First-principles data

## Hf2CN in R3m, neutral V(N) defect, 28-atom supercell, elemental reference states
MACE-MPA-0 (machine-learned potential) results
formation energy: 3.88 eV

## tin silicide Sn2Si3 in I-4m2, Bi(Sn) defect (site 2 of 3), 1-in-12 replacement
r²SCAN results
substitution energy: 1.17 eV

## Th2N2Se in P-3m1, (11-20) slab, 8.0 Å thick
GGA-PBEsol results
surface energy: 1.22 J/m2

## Hf4Mn3Ir intermetallic in Pmmm
r²SCAN results
formation energy: -0.29 eV/atom

## barium manganese tungsten oxide Ba3Mn2WO9 in P-3m1, Pt(Mn) defect, 1-in-4 replacement
r2SCAN+rVV10 results
net spin moment of the cell: 13 μB
largest spin moment on one atom: 4.026 μB

## La6Pd13Zn4 in Im-3m, Co substituting for Pd (6-fold site), 1 in 26
HISS results
density of states within about 0.4 eV of the Fermi level: 0.321 states/eV per atom

## yavapaiite-type SrGeP2O8 in C2/m, Sn(P) defect, 1-in-8 replacement
DD-RSH-CAM results
remark: doubtful
calculated widest gap near the Fermi level: 6.041 eV

## Ge2BiInTe5 in P3m1, Pb(In) defect, 1-in-4 replacement
mTASK results
density of states within about 0.4 eV of the Fermi level: 0.165 states/eV per atom

## In3GaSe4Te4 in P1
HSE results
electron effective mass: 0.22 m_e

## Hf3Mn2Ag in P4/mmm, (110) surface, 4.4 Å film
r²SCAN results
remark: doubtful: it includes the strain energy of another functional's geometry
surface energy: 1.77 J/m2

## nickel germanide Ni5Ge, film, in (100) orientation,, with a thickness of about 11 Å
HISS results
magnetic moment: 0.58 μB/atom

## Co4Ni5 intermetallic in I4/mmm
GGA-PBEsol results
volume: 10.4 Å³/atom